| Compound | Space group | System | Method | Remark | Isotropic hyperfine constant a(²⁹Si) [MHz] | A$_{dip}$(²⁹Si) (A∥ = A$_{iso}$ + 2A_dip) [MHz] |
|---|---|---|---|---|---|---|
| diamond cubic Si | Fd-3m | Au on Si's site next to interstitial Fe, charge -1, spin 2, about Cs symmetry, nucleus: Si with 4 Si at 2.34 to 2.41 Å and 1 Fe at 2.57 Å, 2.57 Å from the atom with the most spin | r2SCAN on HSE06 geometries | the ground state is unsure; the isotropic part lacks core polarization | -9.33 | 1.00 |